Computed values

According to r²SCAN molecular dynamics, one impact of a neutral 25 eV Ar atom on (101) α-cristobalite SiO$_2$ with an OCH$_3$ density of 4.9 nm⁻² (incident along the normal, on a line that passes 2.00 Å from H 1.9 Å above the top and 1.51 Å from H 0.6 Å above the top, slab at 0 K, depths below the host's highest atom, negative above it) (remark: one trajectory, not a mean) has a projectile depth in the 1.2 fs snapshot of -4.08 angstrom, a projectile depth in the 7.1 fs snapshot of -3.43 angstrom, a projectile depth in the 13 fs snapshot of -2.78 angstrom, a projectile depth in the 19 fs snapshot of -2.14 angstrom, a projectile depth in the 25 fs snapshot of -1.50 angstrom and a projectile depth in the 31.1 fs snapshot of -0.86 angstrom. At the r²SCAN molecular dynamics level, one impact of a neutral 25 eV Ar atom on bare Ge(100), with buckled dimers (p(2×2)) (incident along the normal, aimed at a point 0.1 Å from the highest Ge atom, on a line that passes 0.10 Å from Ge at the top and 1.87 Å from Ge 1.6 Å below the top, slab at 0 K, depths below the host's highest atom, negative above it) (remark: the slab is thin for this impact; one trajectory, not a mean) shows a projectile depth in the 54.9 fs snapshot of -1.86 angstrom and a projectile depth in the 74.8 fs snapshot of -2.43 angstrom. According to r²SCAN molecular dynamics, one impact of a neutral 15 eV Ar atom on W(110) surface, bare before 14.2 F per nm² were added (incident along the normal, aimed at a point 0.1 Å from the middle of the widest gap between the top atoms, on a line that passes 1.92 Å from F 1.6 Å above the top and 1.74 Å from F 1.2 Å above the top, slab at 0 K, depths below the host's highest atom, negative above it) (remark: one trajectory, not a mean) has a projectile depth in the 1.3 fs snapshot of -4.22 angstrom, a projectile depth in the 8.9 fs snapshot of -3.57 angstrom, a projectile depth in the 16.6 fs snapshot of -2.93 angstrom, a projectile depth in the 24.4 fs snapshot of -2.32 angstrom, a projectile depth in the 35 fs snapshot of -1.65 angstrom and a projectile depth in the 41.5 fs snapshot of -1.42 angstrom. According to r²SCAN molecular dynamics, one impact of a neutral 25 eV Ar atom on β-Si$_3$N$_4$(0001) (6.0 NH$_2$, 6.0 NH per nm²) after NH$_2$ → Cl exchange at 6.0 per nm² (incident along the normal, aimed at a point 0.1 Å from the highest Si atom, on a line that passes 1.00 Å from Cl 1.7 Å above the top and 0.10 Å from Si 0.1 Å below the top, slab at 0 K, depths below the host's highest atom, negative above it) (remark: one trajectory, not a mean) has a projectile depth in the 1.2 fs snapshot of -5.25 angstrom, a projectile depth in the 7.1 fs snapshot of -4.60 angstrom, a projectile depth in the 13 fs snapshot of -3.96 angstrom, a projectile depth in the 19 fs snapshot of -3.34 angstrom, a projectile depth in the 24.2 fs snapshot of -2.90 angstrom and a projectile depth in the 27.1 fs snapshot of -2.70 angstrom. According to r²SCAN molecular dynamics, one impact of a neutral 50 eV Ar atom on uncovered Cu(100) substrate (incident along the normal, on a line that passes 0.95 Å from Cu at the top and 1.75 Å from Cu at the top, slab at 0 K, depths below the host's highest atom, negative above it) (remark: one trajectory, not a mean) has a projectile depth in the 22.8 fs snapshot of -0.66 angstrom, a projectile depth in the 29.3 fs snapshot of -0.20 angstrom, a projectile depth in the 103.9 fs snapshot of -0.26 angstrom, a projectile depth in the 185.5 fs snapshot of -2.01 angstrom, a projectile depth in the 242.4 fs snapshot of -3.29 angstrom and a projectile depth in the 327.8 fs snapshot of -5.19 angstrom. At the r²SCAN molecular dynamics level, one impact of a neutral 25 eV Cl atom on initially bare Si(100), with buckled dimers (p(2×2)), after adding 13.5 F per nm² (incident along the normal, aimed at a point 0.1 Å from the highest Si atom, on a line that passes 1.30 Å from F 0.8 Å above the top and 1.50 Å from F 0.6 Å above the top, slab at 0 K, depths below the host's highest atom, negative above it) (remark: one trajectory, not a mean) shows a projectile depth in the 58 fs snapshot of -1.30 angstrom, a projectile depth in the 99.3 fs snapshot of -1.25 angstrom, a projectile depth in the 140.2 fs snapshot of -1.27 angstrom, a projectile depth in the 182 fs snapshot of -1.21 angstrom, a projectile depth in the 263.6 fs snapshot of -1.13 angstrom and a projectile depth in the 303.8 fs snapshot of -1.11 angstrom. According to r²SCAN molecular dynamics, one impact of a neutral 80 eV Ar atom on (0001) face of graphite (incident along the normal, aimed at a point 0.1 Å from the middle of the widest gap between the top atoms, on a line that passes 1.32 Å from C at the top and 1.36 Å from C at the top, slab at 0 K, depths below the host's highest atom, negative above it) (remark: one trajectory, not a mean) has a projectile depth in the 20.2 fs snapshot of 0.04 angstrom, a projectile depth in the 26.8 fs snapshot of 0.68 angstrom, a projectile depth in the 149 fs snapshot of 1.19 angstrom, a projectile depth in the 324 fs snapshot of 0.69 angstrom, a projectile depth in the 506.3 fs snapshot of -1.22 angstrom and a projectile depth in the 699.1 fs snapshot of -0.34 angstrom.